Calculated properties

Calculations on MnBr2 (P-3m1) with HSE06 yield a theoretical monolayer band gap of 4.12 eV.